We ran MACE-MPA-0 (machine-learned potential) on Hf2Ti2P (P-3m1) and found that its bulk modulus is 118 GPa.
We ran r2SCAN meta-GGA on CsHSe (Ama2) and found that its bulk modulus is 10 GPa.
We ran vdW-DF-C09 on TiNiCuAl (F-43m) and found that its bulk modulus is 174 GPa.
When IrRhPt4Al6 (I4/mmm) is calculated with HSE06 hybrid DFT, the bulk modulus is 186 GPa.
When CaMn2Si2N (I4/mmm) is calculated with MACE-MPA-0 (machine-learned potential) (remark: not the ground state), the bulk modulus is 138 GPa.
When GaAl3P2Sb2 (R3m) is calculated with GAM, the bulk modulus is 56 GPa.
When BaZn2Al2 (P4/mmm) is calculated with HSE06 hybrid DFT, the bulk modulus is 51 GPa.
When SnHfO3 (R3m) is calculated with GGA-PBEsol, the bulk modulus is 129 GPa.
We ran PET-OMAD-S+D3(BJ) (machine-learned potential) on Na2HgBr4 (Cmmm) and found that its bulk modulus is 16 GPa.
We ran GGA-PBEsol on La3YSc2Se3S3 (Cm) and found that its bulk modulus is 87 GPa.
When In3AlN3Sb (P3m1) is calculated with PET-OMat-S (machine-learned potential), the bulk modulus is 81 GPa.
We ran PET-OMAD-S (machine-learned potential) on VS (P-6m2) and found that its bulk modulus is 174 GPa.
When TiMo3CN3 (Pm-3m) is calculated with SevenNet-l3i5 (machine-learned potential), the bulk modulus is 254 GPa.
When Nb4InC2O (P-6m2) is calculated with SevenNet-l3i5 (machine-learned potential), the bulk modulus is 196 GPa.
We ran MACE-MPA-0 (machine-learned potential) on Ta2WTiC4 (Cmmm) and found that its bulk modulus is 349 GPa.
When TaPt (P4/mmm) is calculated with SevenNet-l3i5 (machine-learned potential), the bulk modulus is 230 GPa.
We ran PET-OMAD-S (machine-learned potential) on HfSnS2Se2 (Imm2) and found that its bulk modulus is 39 GPa.
We ran GGA-PBEsol on Sr2MnHgO2Se2 (Cm) and found that its bulk modulus is 57 GPa.
When WRuRhPt (Pmmm) is calculated with GGA-PBEsol, the bulk modulus is 329 GPa.
When In2Al2PSb3 (R3m) is calculated with GGA-PBEsol, the bulk modulus is 52 GPa.
When AuAlTe2 (R-3m) is calculated with GGA-PBEsol, the bulk modulus is 50 GPa.
When ScPdGa5 (P4/mmm) is calculated with HSE06 hybrid DFT, the bulk modulus is 90 GPa.
We ran GGA-PBEsol on Ba2AlTe4 (P2_1/m) and found that its bulk modulus is 28 GPa.
We ran MACE-MPA-0 (machine-learned potential) on BaAuO2 (P6_3/mmc) and found that its bulk modulus is 41 GPa.